DFT results

InNbO3 in R-3
functional: r2SCAN+rVV10
calculated band gap E$_{g}$: 0.7 eV

tetragonal Al$_{2}$SbP in P-4m2
functional: DD-r2SCANH with spin-orbit coupling
calculated band gap E$_{g}$: 1.3 eV

rhombohedral Au$_{3}$InBi$_{2}$ in R-3m
functional: HSE06 with spin-orbit coupling
calculated band gap E$_{g}$: 0.0 eV

tetragonal Ti$_{2}$TaMo$_{2}$ in I4/mmm
functional: r2SCAN meta-GGA
calculated band gap E$_{g}$: 0.0 eV